* Y3O4Br (P4/mmm): HSE06 mass per unit volume 4.938 g/cm^3, average nearest-neighbor distance 2.354 Å, a-axis length 3.901 Å, unit cell dimension c 9.074 Å, average first-shell bond length around the Y site 2.266 Å
* WGa (I41/amd): PBEsol mass per unit volume 13.82 g/cm^3, average nearest-neighbor distance 2.502 Å, a-axis length 3.568 Å, unit cell dimension c 19.14 Å, average of the 9 shortest interatomic distances from the W site 2.783 Å
* RePtS2Se2 (Pm): rev-vdW-DF2 mass per unit volume 8.574 g/cm^3, average nearest-neighbor distance 2.423 Å, a-axis length 5.312 Å, lattice constant b 3.398 Å, unit cell dimension c 6.479 Å, angle between the a and c axes of the conventional cell 92.34 deg
* FeNb2Se6 (C2/m): rVV10 mass per unit volume 5.854 g/cm^3, average nearest-neighbor distance 2.518 Å, a-axis length 12.79 Å, lattice constant b 3.423 Å, unit cell dimension c 10.54 Å, angle between the a and c axes of the conventional cell 118.5 deg
* Ca4Ir2Ni2AlGa (C2): PBEsol mass per unit volume 6.511 g/cm^3, average nearest-neighbor distance 2.662 Å, a-axis length 9.731 Å, lattice constant b 5.437 Å, unit cell dimension c 8.029 Å, angle between the a and c axes of the conventional cell 114.3 deg
* Ti3CoS6 (R3), R3 ordered phase, 45% dissimilar pairs: r²SCAN mass per unit volume 3.778 g/cm^3, average nearest-neighbor distance 2.402 Å, a-axis length 5.937 Å, unit cell dimension c 34.12 Å
* VAgZn6 (P4/mmm): r²SCAN mass per unit volume 8.001 g/cm^3, average nearest-neighbor distance 2.662 Å, a-axis length 4.004 Å, unit cell dimension c 7.133 Å, average of the 12 shortest interatomic distances from the V site 2.705 Å
* ordered ZrS0.4Se0.8Te0.8 (P3m1): r²SCAN+D3(BJ) mass per unit volume 5.529 g/cm^3, average nearest-neighbor distance 2.726 Å, a-axis length 3.827 Å, unit cell dimension c 31.88 Å, average of the 6 shortest interatomic distances from the Zr site 2.750 Å
* Fe4Mn3Ni (Pmmm): PBEsol mass per unit volume 8.657 g/cm^3, average nearest-neighbor distance 2.393 Å, a-axis length 2.767 Å, lattice constant b 3.942 Å, unit cell dimension c 7.858 Å, average first-shell bond length around the Mn site 2.527 Å
* BaNiCl6 (R-3m): r²SCAN mass per unit volume 3.478 g/cm^3, average nearest-neighbor distance 2.352 Å, a-axis length 9.295 Å, unit cell dimension c 7.824 Å, average first-shell bond length around the Cl site 2.233 Å
* ordered BeCd0.5Zn0.5Se2 (I-42m): r²SCAN mass per unit volume 5.011 g/cm^3, average nearest-neighbor distance 2.345 Å, a-axis length 5.489 Å, unit cell dimension c 11.26 Å, average of the 4 shortest interatomic distances from the Be site 2.285 Å
* vanadium diselenide (VSe2) (P-3m1), AFM stacking of FM (10-10) layers: rev-vdW-DF2 mass per unit volume 5.903 g/cm^3, average nearest-neighbor distance 2.480 Å
* BaIn2O4 (R-3m): HSE06+D3 mass per unit volume 6.027 g/cm^3, average nearest-neighbor distance 2.109 Å, a-axis length 3.838 Å, unit cell dimension c 27.92 Å, average first-shell bond length around the In site 1.961 Å
* SrAuTeF (P4/nmm): PBEsol mass per unit volume 8.314 g/cm^3, average nearest-neighbor distance 2.686 Å, a-axis length 4.296 Å, average of the 8 shortest interatomic distances from the Au site 2.947 Å
* Ti2Mn3Au (P63/mmc): PBEsol mass per unit volume 9.493 g/cm^3, average nearest-neighbor distance 2.436 Å, a-axis length 4.692 Å, unit cell dimension c 8.395 Å, average of the 16 shortest interatomic distances from the Ti site 2.870 Å
* NbIr4Al (F-43m): r²SCAN mass per unit volume 15.52 g/cm^3, average nearest-neighbor distance 2.701 Å, a-axis length 7.245 Å, average of the 6 shortest interatomic distances from the Ir site 2.562 Å